* MnV2O3 (Cmcm): r²SCAN formation enthalpy -2.09 eV atom⁻¹